Simulation summary

Within DFT (PBEsol), Nb2CaO6 in C2/m (-1% isotropic strain within the (001) plane) is found to have a calculated E_g^dir of 3.719 eV. Within HSE06 hybrid DFT, Mg6NPSb2 in Fm-3m (using the Mg6NPBi2 cell parameters) is found to have a calculated E_g^dir of 1.234 eV.